Compound & Symmetry & Functional & Enthalpy of formation [eV per atom] \\
\hline
Br2 Gd1 P1 Y1 & P3m1, #156 & r²SCAN+rVV10 & -2.0 \\
In8 Sn3 & C2/m, #12 & r2SCAN & 0.1 \\